Sr4VSb3O14 (space group Pmc21); r2SCAN+U; density ρ 5.59 g cm⁻³; E_hull (compound itself excluded from the hull) 56 meV/atom
WC-type VN; r2SCAN; density ρ 6.35 g cm⁻³; E_hull (compound itself excluded from the hull) -187 meV/atom; cohesive energy per atom 6.07 eV per atom; electronic DOS g(EF) 0.10 per eV per atom; vs observed: VN (B1 rock-salt, Fm-3m): density 6.04 g/cm³ (directly measured, not X-ray); VN (cubic, Fm-3m): cohesive energy 6.24 eV per atom (atomization enthalpy at 298 K, thermochemical cycle)
Gd2OSe2 (space group Pnma); r2SCAN+rVV10; density ρ 7.25 g cm⁻³; E_hull (compound itself excluded from the hull) 7 meV/atom; cohesive energy per atom 6.14 eV per atom
BaSiO2(OH)2 (space group Fdd2); PBE; density ρ 3.81 g cm⁻³; E_hull (compound itself excluded from the hull) 18 meV/atom; cohesive energy per atom 5.18 eV per atom
Cs3Rb2Br2Cl3 (space group I4/mmm); r2SCAN+rVV10; density ρ 4.07 g cm⁻³; E_hull (compound itself excluded from the hull) 14 meV/atom; cohesive energy per atom 3.28 eV per atom
RbUN2 (space group Imma); r2SCAN; density ρ 7.29 g cm⁻³; E_hull (compound itself excluded from the hull) 190 meV/atom; cohesive energy per atom 4.93 eV per atom
SrAg6O8 (space group Fm-3m); r2SCANh; density ρ 5.76 g cm⁻³
SrPd2AlGe (space group I4mm); r2SCAN; density ρ 6.61 g cm⁻³; E_hull (compound itself excluded from the hull) 103 meV/atom; cohesive energy per atom 4.24 eV per atom; electronic DOS g(EF) 0.47 per eV per atom
Zn2Os(CN)6 (space group P-31m); r2SCAN; density ρ 3.90 g cm⁻³; E_hull (compound itself excluded from the hull) 185 meV/atom; cohesive energy per atom 5.60 eV per atom
Fe2RuCl6 (space group C2/m); r2SCAN+rVV10; density ρ 3.83 g cm⁻³; E_hull (compound itself excluded from the hull) 41 meV/atom; cohesive energy per atom 3.70 eV per atom
chalcopyrite MgSiN2; r2SCAN; density ρ 3.16 g cm⁻³; E_hull (compound itself excluded from the hull) 33 meV/atom; cohesive energy per atom 5.33 eV per atom; vs observed: MgSiN2 (Pna21): density 3.12 g/cm³ (X-ray density, X-ray powder diffraction)
K2HgF2 (space group P4/nmm); r2SCAN; density ρ 4.75 g cm⁻³; E_hull (compound itself excluded from the hull) 52 meV/atom; cohesive energy per atom 3.08 eV per atom
Na3BiO3 (space group R3m); PBE; density ρ 4.59 g cm⁻³; E_hull (compound itself excluded from the hull) 83 meV/atom; cohesive energy per atom 3.50 eV per atom
PrThSbTe (space group F-43m); r2SCAN+rVV10; density ρ 8.92 g cm⁻³; E_hull (compound itself excluded from the hull) 158 meV/atom
Cs6Fe4O9 (space group R-3); r2SCAN+rVV10; density ρ 5.01 g cm⁻³; E_hull (compound itself excluded from the hull) 0 meV/atom; cohesive energy per atom 4.37 eV per atom
KLaCu2Sb2 (space group C2/m); r2SCAN; density ρ 5.78 g cm⁻³; E_hull (compound itself excluded from the hull) 33 meV/atom; cohesive energy per atom 3.62 eV per atom; electronic DOS g(EF) 0.037 per eV per atom
LaYO3 (space group R-3); r2SCAN; density ρ 5.71 g cm⁻³; E_hull (compound itself excluded from the hull) 58 meV/atom; cohesive energy per atom 7.03 eV per atom
Y2MoBe4S (space group R-3m); r2SCAN; density ρ 4.66 g cm⁻³; E_hull (compound itself excluded from the hull) 75 meV/atom; cohesive energy per atom 4.67 eV per atom; electronic DOS g(EF) 0.38 per eV per atom
BaTiO3 (space group P41); PBE; density ρ 5.79 g cm⁻³; E_hull (compound itself excluded from the hull) -24 meV/atom; cohesive energy per atom 6.41 eV per atom; vs observed: BaTiO3 (tetragonal, P4mm): density 5.9988 g/cm³ (single crystal, 298 K)
Cs2AgMgF6 (space group P4/mmm); r2SCAN; density ρ 5.27 g cm⁻³; E_hull (compound itself excluded from the hull) 33 meV/atom; cohesive energy per atom 3.88 eV per atom
VFe3 (space group Fm-3m); r2SCAN; density ρ 7.50 g cm⁻³; E_hull (compound itself excluded from the hull) 4 meV/atom; cohesive energy per atom 4.77 eV per atom; electronic DOS g(EF) 0.49 per eV per atom
LaV2OF5 (space group Fdd2); r2SCAN; density ρ 4.47 g cm⁻³; E_hull (compound itself excluded from the hull) 165 meV/atom; cohesive energy per atom 5.63 eV per atom
Cs3AuSn4 (space group Pmmn); r2SCAN; density ρ 5.06 g cm⁻³; E_hull (compound itself excluded from the hull) -45 meV/atom; cohesive energy per atom 2.72 eV per atom
Lu2ScHf6 (space group C2/m); r2SCAN; density ρ 11.45 g cm⁻³; E_hull (compound itself excluded from the hull) 47 meV/atom; cohesive energy per atom 5.61 eV per atom; electronic DOS g(EF) 0.80 per eV per atom
Ca3Os2Tc2O12 (space group P1); r2SCAN; density ρ 6.57 g cm⁻³; E_hull (compound itself excluded from the hull) 21 meV/atom; cohesive energy per atom 5.69 eV per atom
CaAgP (space group P-62m); r2SCAN; density ρ 4.98 g cm⁻³; E_hull (compound itself excluded from the hull) -21 meV/atom; cohesive energy per atom 3.66 eV per atom; electronic DOS g(EF) 0.00 per eV per atom
paramelaconite (Cu4O3); r2SCAN; density ρ 6.06 g cm⁻³; E_hull (compound itself excluded from the hull) 4 meV/atom; cohesive energy per atom 4.09 eV per atom; vs observed: density 6.04 g/cm³ (paramelaconite, tetragonal)
KTaO3 (space group Ima2); r2SCAN; density ρ 5.74 g cm⁻³; cohesive energy per atom 6.31 eV per atom; vs observed: KTaO3 (perovskite type, Pm-3m): density 7.013 g/cm³ (X-ray cell volume)
Ti2SnGeO6 (space group R3); r2SCAN+rVV10; density ρ 4.41 g cm⁻³; cohesive energy per atom 5.98 eV per atom
MgTiF6 (space group R-3); r2SCAN; density ρ 2.92 g cm⁻³; cohesive energy per atom 5.22 eV per atom
Mn3SBr2Cl3 (space group P1); r2SCAN+rVV10; density ρ 3.69 g cm⁻³; E_hull (compound itself excluded from the hull) 94 meV/atom; cohesive energy per atom 3.54 eV per atom
CNCl (space group Pmmn); r2SCAN; density ρ 1.62 g cm⁻³; E_hull (compound itself excluded from the hull) 452 meV/atom; cohesive energy per atom 4.22 eV per atom